Computed values

1. ordered Mg$_{0.25}$Zn$_{0.75}$Te (P$\bar{4}$3m), (110) slab: r²SCAN+rVV10 surface formation energy 0.44 J/m2
2. ordered Ta$_{1.5}$Nb$_{1.5}$Sn (R32), (01$\bar{1}$2) slab: DFT-r2SCAN surface formation energy 2.16 J/m2
3. NbTiBiO$_{6}$ (P1), (012) slab: DFT-r2SCAN surface formation energy 0.84 J/m2
4. Ti5Al2CN2 (R3m), (10-11) surface: DFT-r2SCAN surface formation energy 2.12 J/m2
5. ordered Cd$_{0.75}$Zn$_{0.25}$Te (I$\bar{4}$2m), (102) slab: r²SCAN+rVV10 surface formation energy 0.39 J/m2
6. Dy$_{2}$TeSe$_{2}$ (Immm), (011) slab: r²SCAN+rVV10 surface formation energy 0.48 J/m2
7. calcium pyrovanadate (Ca$_{2}$V$_{2}$O$_{7}$) (P$\bar{1}$), (110) slab: r²SCAN+rVV10 surface formation energy 0.72 J/m2
8. In$_{5}$Hg$_{4}$Te (R$\bar{3}$m), (0001) slab: r²SCAN+rVV10 surface formation energy 0.59 J/m2
9. Sc$_{2}$ZnSe$_{4}$ (Fd$\bar{3}$m), (310) slab: DFT-r2SCAN surface formation energy 0.64 J/m2
10. alpha-MoSi2 (I4/mmm), (101) surface: DFT-r2SCAN surface formation energy 2.34 J/m2
11. BeCu$_{2}$SiTe$_{4}$ (I$\bar{4}$2m), (110) slab: r²SCAN+rVV10 (remark: may be polar) surface formation energy 0.60 J/m2
12. Pt$_{4}$Ir$_{5}$ (I4/mmm), (301) slab: DFT-r2SCAN surface formation energy 2.07 J/m2
13. LuCoO3 perovskite (Pnma), (121) surface, no spin: DFT-r2SCAN surface formation energy 1.83 J/m2
14. vanadium aluminum carbide MAX phase, (10$\bar{1}$0) slab: DFT-r2SCAN surface formation energy 2.31 J/m2
15. GaFe$_{4}$Mn (P3m1), (10$\bar{1}$1) slab: DFT-r2SCAN surface formation energy 1.91 J/m2
16. SnZnCu$_{2}$Te$_{2}$Se$_{2}$ (P1), (111) slab: r²SCAN+rVV10 (remark: may be polar) surface formation energy 0.52 J/m2
17. Cu$_{3}$GeSe$_{4}$ (I$\bar{4}$2m), (213) slab: r²SCAN+rVV10 surface formation energy 0.67 J/m2
18. Zn$_{4}$Ge$_{2}$O$_{10}$ (Imm2), (101) slab: DFT-r2SCAN surface formation energy 0.67 J/m2
19. ZnNb$_{4}$Si (P4/mcc), (102) slab: DFT-r2SCAN surface formation energy 2.52 J/m2
20. NbZrSi (Pnma), (201) slab: DFT-r2SCAN surface formation energy 2.46 J/m2
21. CuHg2AlTe4 (Pmn21), (110) surface: r²SCAN+rVV10 surface formation energy 0.27 J/m2
22. Ta$_{4}$TiB$_{6}$ (Cmmm), (151) slab: DFT-r2SCAN surface formation energy 3.46 J/m2
23. monoclinic ferric phosphate, (010) slab: r²SCAN+U surface formation energy 0.82 J/m2
24. zircon gadolinium vanadate, (100) slab: DFT-r2SCAN surface formation energy 0.62 J/m2
25. Ir$_{2}$Zr$_{3}$Y (Fd$\bar{3}$m), (111) slab: DFT-r2SCAN surface formation energy 1.41 J/m2
26. Cu$_{4}$SrSi$_{2}$ (Cmmm), (041) slab: DFT-r2SCAN surface formation energy 1.01 J/m2
27. TaTlO$_{4}$ (P2/c), (010) slab: DFT-r2SCAN surface formation energy 0.64 J/m2
28. IrCr$_{3}$N (Pm$\bar{3}$m), (111) slab: DFT-r2SCAN surface formation energy 2.41 J/m2
29. Rb2Te3 (Pnma), (011) surface: r²SCAN+rVV10 surface formation energy 0.23 J/m2
30. strontium nitride (Sr$_{3}$N$_{2}$) (Ia$\bar{3}$), (111) slab: r²SCAN+rVV10 surface formation energy 0.68 J/m2
31. Zn$_{2}$Sr$_{2}$As$_{3}$ (C2/m), (100) slab: DFT-r2SCAN surface formation energy 0.72 J/m2
32. Al$_{2}$Cu$_{2}$Te$_{3}$S (C2), (001) slab: r²SCAN+rVV10 surface formation energy 0.57 J/m2